When TaNCl₄* → TaCl₄* + N* on ε-TaN(101̄1) (N-terminated) is calculated with optB88-vdW//rev-vdW-DF2 (remark: the same calculation in rev-vdW-DF2 missed its lab check; the barrier may be far too high, as the path may not begin at the reactant's lowest pose; only an estimate, as no saddle converged), the activation barrier relative to the adsorbed reactant is 0.59 eV.
We ran scalar-relativistic r²SCAN on a single gas-phase pair of neutral Cs and La atoms (head-on impact, CM-frame energies, lowest electronic state obtained) (remark: not checked against measurements) and found that its r_min at 300 eV is 1.038 Å, its r_min at 1000 eV is 0.751 Å and its r_min at 3000 eV is 0.538 Å.
We ran PBEsol ΔSCF on r²SCAN+rVV10 geometries on a C atom (in C4H10AlO; bonded to 3 H and C; one of 2 alike) of reacted AlMe2(OiPr) (split into C4H10AlO (on Co and Si) and CH3 (on Si)) on clean Si-Co-Si trilayer-terminated CoSi₂(111) (θ = 0.91 nm⁻²) (remark: not checked against measurements; other products may be lower; the hole is probably overscreened in this small cell) and found that its core-level C 1s binding-energy shift (relative to C bonded to 3 H and C in gaseous AlMe2(OiPr), after adding the adsorbate-free surface's work function) is 0.08 eV.
We ran hybrid DFT (HSE06) on the O–Al complex (Oᵢ–Al_Zn) in monoclinic InGaZnO₄ in P2/m, No. 10 (ordered cation arrangement, most stable geometry at each charge q) (remark: it may have changed its form; not checked against measurements) and found that its change in defect formation energy at +1% strain under uniaxial stress along [100], charge state -1, Fermi level at the VBM is -84 meV.
We ran rev-vdW-DF2 on the reaction C2H5* → C2H4* + H* on Al/Ir-terminated IrAl(110) and found that its transition-state C–H bond length for the bond being broken is 1.55 Å, its transition-state imaginary-mode wavenumber with immobile slab atoms, sign dropped is 811 cm^-1, its net atomic Bader charges summed over the adsorbate in the transition state is -0.17 e and its ΔE_ZPE‡ for the forward reaction is -0.13 eV.
When Si–O bond cleavage in the silicon oxynitride cluster model SiF₃-OSi(NH₂)₃ by HF together with H₃O⁺ in aqueous solution (associative mechanism, 3 additional explicit waters, preformed etchant complex at 1 mol/L) is calculated with PBE0-D3(BJ)/SMD//B3LYP-D4 (remark: this method missed its lab check; in ωB97M-V/SMD it lies below a neighboring minimum, so is no barrier from that side), the ΔG(TS3, H transfer) vs. separated reactants at 25 °C is -41.0 kJ mol⁻¹.
When the gas-phase reaction CF3C(O)CCOH → OHCCCO + CF3 is calculated with ωB97M(2)//PBE0-D3(BJ) (remark: not checked against measurements), the 298 K enthalpy of reaction is 311.2 kJ mol⁻¹.
We ran ωB97M-V with measured sublimation enthalpies on the reaction Rh(EtCp)(cod)(g) + 15 O2(g) → Rh(s) + 15 CO2(g) + 21/2 H2(g) (cod: 1,5-cyclooctadiene) (remark: this method missed its lab check) and found that its ΔH_rxn(298 K) is -61.33 eV.
We ran r²SCAN-D4//ωB97X-D3(BJ) on the gas-phase dissociation phenol → Ph + OH (remark: not checked against measurements) and found that its bond dissociation energy at 0 K is 4.53 eV.
When Cd at the Hf position (Cd_Hf) in ferroelectric orthorhombic HfO₂ is calculated with hybrid DFT (HSE06) (remark: this charge state isn't settled), the closest cadmium–oxygen distance, charge state +2 is 2.16 Å, the displacement of Cd from the lattice site in charge state +2 is 0.10 Å, the closest cadmium–oxygen distance, charge state +1 is 2.11 Å, the displacement of Cd from the lattice site in charge state +1 is 0.10 Å, the closest cadmium–oxygen distance, charge state 0 is 2.12 Å and the displacement of Cd from the lattice site in charge state 0 is 0.08 Å.
We ran hybrid DFT (HSE06) on the H–vacancy complex (Hᵢ–V_Si) in 4H-SiC (4H polytype, charge -1, spin 1, on the hexagonal site of Si, about C3v symmetry, nucleus: Si with 4 C at 1.83 to 1.90 Å, 1.83 Å from the atom with the most spin, mean of 3 alike) (remark: the isotropic part lacks core polarization) and found that its ²⁹Si principal hyperfine coupling constant (smallest in magnitude) is 12.4 MHz, its intermediate-magnitude principal value of the ²⁹Si hyperfine tensor is 12.6 MHz and its largest-magnitude principal value of the ²⁹Si hyperfine tensor is 12.8 MHz.
We ran DFT (PBEsol) on the step along [1-210] (that of faces tilted towards (10-10)) on the (10-11) surface of Ru in P63/mmc (unreconstructed, terrace ending in a close pair of planes, one layer high, from the vicinal (30-32) surface with terraces 13.4 Å wide, second lowest-energy edge termination in PBEsol, whose least coordinated atom is Ru with 6 neighbours) (remark: the same calculation in r2SCAN+rVV10 missed its lab check; depends on the convention for the terraces' area, here their perpendicular projection) and found that its step formation energy E_step per unit cell along the step is 815 meV and its step formation energy β per unit length is 303.5 meV/Å.